DFT results

tetragonal ZrIn2(001) [I4_1/amd, tetragonal], 13.6 Å slab
functional: DFT-r2SCAN
work function Φ: 3.85 eV

A15 Mo3Si [Pm-3n], Cd substituting for Si, 25% Cd
functional: optB88-vdW
DOS near EF (about ±0.4 eV): 0.495 states/eV per atom

Co5Pt2Ni [R3m]
functional: PET-OMat-S (machine-learned potential)
arithmetic mean of the Voigt and Reuss shear moduli: 87.48 GPa
E_Hill: 230.5 GPa
c11: 385.0 GPa
c12: 152.5 GPa
c13: 121.8 GPa
c33: 338.4 GPa

hexagonal ordered W0.8Mo0.2C [P-6m2, hexagonal]
functional: HSEsol
DOS near EF (about ±0.4 eV): 0.117 states/eV per atom

A15 Mo3Ge, gold at the molybdenum position, 1 in every 24 substituted
functional: DFT-HSE06
substitutional energy: 2.90 eV

trigonal ordered ZrSb0.5As0.25P0.25(11-20) [P-3m1, trigonal], 7.7 Å slab
functional: DFT-HSE06
work function Φ: 3.97 eV

hexagonal La3CrAl3Ge2(10-10) [P-62m, hexagonal], 6.2 Å slab
functional: DFT-PBEsol
DOS near EF (about ±0.2 eV): 0.692 states/eV per atom
spin polarization near the Fermi level: -8.27 %
largest atomic spin magnetic moment: 2.917 μB

trigonal NbW4CN4 [P3m1, trigonal], oxygen at the nitrogen position (site 2 of 4), 1 in every 16 substituted
functional: optPBE-vdW
DOS near EF (about ±0.4 eV): 0.324 states/eV per atom